isolated Ti adatom at the A step of stepped Zr(0001) (square microfacet); transition-state theory on RPBE with PBEsol's prefactor (remark: the same calculation in r2SCAN+rVV10 missed its lab check on barriers; the program warned about an electronic state; functionals disagree on its spin; the slab's magnetism may be an artefact); per-path rate constant for hopping along the foot of the step at 25 °C: 1.3e+06 s⁻¹; per-path rate constant for hopping along the foot of the step at 100 °C: 2.7e+07 s⁻¹; per-path rate constant for hopping along the foot of the step at 250 °C: 8.4e+08 s⁻¹; per-path rate constant for hopping along the foot of the step at 400 °C: 5.6e+09 s⁻¹
isolated Pt atom adsorbed at the B-type ledge of Ti(0001) (triangular microfacet geometry); transition-state theory on r2SCAN+rVV10 with PBEsol's prefactor (remark: this method missed its lab check on barriers; only a scale, as the barrier is under 3 kT); per-path rate constant for hopping along the foot of the step at 400 °C: 9.3e+10 s⁻¹
isolated Pt atom adsorbed at the B-type ledge of Au(111) (triangular microfacet geometry); transition-state theory on r2SCAN+rVV10 (remark: this method missed its lab check on barriers; the adatom is metastable, as it's lower once it enters or rearranges the surface); per-path rate constant for hopping along the foot of the step at 25 °C: 28 s⁻¹; per-path rate constant for hopping along the foot of the step at 100 °C: 4200 s⁻¹; per-path rate constant for hopping along the foot of the step at 250 °C: 1.3e+06 s⁻¹; per-path rate constant for hopping along the foot of the step at 400 °C: 3.1e+07 s⁻¹
stepped Ag(100) surface with a single Ir adatom at a close-packed step; transition-state theory on r2SCAN+rVV10 (remark: this method missed its lab check on barriers; the adatom is metastable, as it's lower once it enters or rearranges the surface); per-path rate constant for hopping along the foot of the step at 25 °C: 94 s⁻¹; per-path rate constant for hopping along the foot of the step at 100 °C: 12000 s⁻¹; per-path rate constant for hopping along the foot of the step at 250 °C: 3.1e+06 s⁻¹; per-path rate constant for hopping along the foot of the step at 400 °C: 6.7e+07 s⁻¹
isolated Ag adatom at the A step of stepped Ir(111) (square microfacet); transition-state theory on PBEsol with r2SCAN+rVV10's prefactor (remark: the same calculation in r2SCAN+rVV10 missed its lab check on barriers); per-path rate constant for hopping along the foot of the step at 25 °C: 290000 s⁻¹; per-path rate constant for hopping along the foot of the step at 100 °C: 7.5e+06 s⁻¹; per-path rate constant for hopping along the foot of the step at 250 °C: 3.1e+08 s⁻¹; per-path rate constant for hopping along the foot of the step at 400 °C: 2.4e+09 s⁻¹
isolated Ti atom adsorbed at the B-type ledge of Rh(111) (triangular microfacet geometry); transition-state theory on RPBE with PBEsol's prefactor (remark: the same calculation in r2SCAN+rVV10 missed its lab check on barriers; only a scale, as the barrier is under 3 kT); per-path rate constant for hopping along the foot of the step at 250 °C: 8.6e+10 s⁻¹; per-path rate constant for hopping along the foot of the step at 400 °C: 1.6e+11 s⁻¹
a single Cr adatom at a B step (with a triangular microfacet) of Hf(0001); transition-state theory on r2SCAN+rVV10 with PBEsol's prefactor (remark: this method missed its lab check on barriers; the slab's magnetism may be an artefact); per-path rate constant for hopping along the foot of the step at 25 °C: 1.4e+08 s⁻¹; per-path rate constant for hopping along the foot of the step at 100 °C: 9.9e+08 s⁻¹; per-path rate constant for hopping along the foot of the step at 250 °C: 9.2e+09 s⁻¹; per-path rate constant for hopping along the foot of the step at 400 °C: 3.2e+10 s⁻¹
isolated Al adatom at an Zn-alloyed B-type step edge on Al(111) (Zn in alternate edge sites); transition-state theory on PBEsol with r2SCAN+rVV10's prefactor (remark: the same calculation in r2SCAN+rVV10 missed its lab check on barriers; the adatom is metastable, as it's lower once it enters or rearranges the surface; the added element's arrangement is assumed); per-path rate constant for hopping along the foot of the step at 25 °C: 1.3e+06 s⁻¹; per-path rate constant for hopping along the foot of the step at 100 °C: 2.5e+07 s⁻¹; per-path rate constant for hopping along the foot of the step at 250 °C: 7.6e+08 s⁻¹; per-path rate constant for hopping along the foot of the step at 400 °C: 5e+09 s⁻¹
isolated Sn adatom at the A step of stepped Cu(111) (square microfacet); transition-state theory on r2SCAN+rVV10 (remark: this method missed its lab check on barriers); per-path rate constant for hopping along the foot of the step at 25 °C: 2e+08 s⁻¹; per-path rate constant for hopping along the foot of the step at 100 °C: 1.2e+09 s⁻¹; per-path rate constant for hopping along the foot of the step at 250 °C: 1e+10 s⁻¹; per-path rate constant for hopping along the foot of the step at 400 °C: 3.3e+10 s⁻¹
stepped V(110) surface with a single Rh adatom at a close-packed step; transition-state theory on r2SCAN+rVV10 with PBEsol's prefactor (remark: this method missed its lab check on barriers; the adatom is metastable, as it's lower once it enters or rearranges the surface); per-path rate constant for hopping along the foot of the step at 25 °C: 11000 s⁻¹; per-path rate constant for hopping along the foot of the step at 100 °C: 500000 s⁻¹; per-path rate constant for hopping along the foot of the step at 250 °C: 4e+07 s⁻¹; per-path rate constant for hopping along the foot of the step at 400 °C: 4.5e+08 s⁻¹